First-principles data

Formula, Method, Remark, Reaction energy (each species adsorbed separately) [eV]
surface reaction MoH2(ads) + H(ads) → MoH(ads) + H2(ads) on Mo(111), optB88-vdW//rev-vdW-DF2, this method puts whole depositions too far uphill, 1.03
the reaction Ru(Cp)* + O* → Ru* + cyclo[CH(O)CHCHCHCH]* on Ru(10-11), RPBE//rev-vdW-DF2, this method puts whole depositions too far uphill, 1.71